According to HISS, a regular Si-O bond near the interface of HfO2/SiO2 on Si0.75Ge0.25(001) strained to Si (0.5 Å into the amorphous SiO2 from interface 1, the upper (001) face of Si0.75Ge0.25 against SiO2, total charge 0, reaction: Si-O + NH3 → Si-NH2 + H-O) (remark: one path at one site in one model; may include a change elsewhere in the stack; the products have a lower arrangement; not checked against measurements) has an energy of the final state relative to the neutral site alone and NH3 in the gas of 0.62 eV.